DFT results

According to DFT (LDA), the (110) surface of Sc3BiTe2 in I4/mmm (11.7 Å film) has a work function of 3.89 eV.